First-principles data

vdW-DF-cx gives trigonal Hf2TaSe4Te2 in P3m1 (uniaxial strain ε = +1% along [1-100]) an average DOS within approximately ±0.2 eV of the Fermi level of 0.380 states/eV per atom.
HISS predicts that tetragonal Ti4MoAl in P4/mmm (cell parameters taken from V4MoAl) has an average DOS within approximately ±0.2 eV of the Fermi level of 0.768 states/eV per atom.
optB88-vdW gives orthorhombic ordered ScP0.25As0.75 in Cmmm (uniaxial strain ε = +3% along [010]) an average DOS within approximately ±0.2 eV of the Fermi level of 0.126 states/eV per atom.
r²SCAN gives PtPd3 in R-3m an average DOS within approximately ±0.2 eV of the Fermi level of 1.958 states/eV per atom and a mean magnitude of the group velocity on the Fermi surface of 3.024 10⁵ m/s.